Formula; Space group; Case; Functional; Remark; net spin moment [μB per atom]; experiment
FeNi5; P4/mmm; biaxial ε_∥ = +2%, (001) plane; EV93; -; 0.98; -
Fe2Co; P-3m1; +2.4% biaxial strain in the (0001) plane, other dimensions held; HSE12s; -; 2.65; -
Sc2MnAgC; P4/mmm; strained +2.25% in shear between [001] and [110]; r2SCAN; -; 0.00; -
UPtGa; P-62m; -; HSE06; -; 0.72; saturation moment per atom 0.4 μB (Fe2P type, polycrystal, 4.2 K, spontaneous moment)
CrAl; Fd-3m; +3% equibiaxial strain in (110), other strain components zero; rMS-RPBEl; -; 0.00; -
Sr3Ru2O7; I4/mmm; biaxial ε_∥ = -1%, (110) plane; PBEsol; -; 0.30; -
CuFeBr2I2; P1; biaxial ε_∥ = -1%, (001) plane; HSE03; -; 0.00; -
SrFe2Se6; P-31m; -; HSE06; -; 0.51; -
Cr3CP; Cmcm; -; MS-PBEl; -; 0.54; -
LaMnSb2; P4/nmm; -; HSE06; -; 0.00; -
Ni5Si; Cmmm; +1.6% equibiaxial strain in (001), other strain components zero; r2SCAN; -; 0.31; -
ZrTiCrC; P-6m2; -; MS0; doubtful; 0.29; -
PbTi2NbO6; Fm-3m; at 8 GPa; PBEsol; -; 0.25; -
CrPd2; P21/m; +2.4% biaxial strain in the (001) plane, other dimensions held; PBEsol; -; 0.00; -
Sr2RuFeO6; C2/m; +0.5% strain applied along the [100] axis; PBEsol; -; 0.58; -
CuCoRhF6; P312; parallel spins; PBEsol; -; 0.33; -
CsCl-type MnPd; -; biaxial ε_∥ = -2%, (111) plane; WC; not the ground state; 2.17; -
Fe6Co2Pt3Ni; Amm2; biaxial ε_∥ = +2.25%, (100) plane; PBEsol; -; 1.77; -
TbOF; Cmme; on the lattice of ErOF; PBEsol; -; 0.00; -
Mn4Bi3; C2/m; -; r2SCAN; -; 2.34; -
Co6NiSn2Si2; P3m1; in the unit cell of Co6NiGe2Si2; PBEsol; -; 0.12; -
ZrMnGe; I4/mmm; -; r2SCAN; -; 1.24; -
CuF3; C2/m; strained +3% in shear between [010] and [001]; HSE06+D3(BJ); -; 0.50; -
MnIrO4; P2/m; biaxial ε_∥ = -1%, (100) plane; HSE06; doubtful; 0.33; -
BaVSe2H; P4/mmm; -; AM05; not the ground state; 0.00; -
Nb2RuIrO8; Imm2; +1.5% equibiaxial strain in (001), other strain components zero; r²SCAN+SOC; -; 0.08; -
CoNi5; C2/m; biaxial ε_∥ = +2%, (001) plane; r²SCAN-L; -; 0.83; -
TiIrO3; R3c; -; EV93; -; 0.20; -
KRuO3; P21/c; biaxial ε_∥ = +1%, (001) plane; vdW-DF; doubtful: the k-mesh, or the interpolation on it, may be too coarse; 0.05; -
Mn3CoGa4; P4/mmm; biaxial ε_∥ = +1%, (110) plane; PBEsol; -; 0.90; -
MoBO4; I-4; in the unit cell of CrBO4; PBEsol; -; 0.17; -
MnCu5As; P4/mmm; at 20 GPa; SCAN+rVV10; -; 0.61; -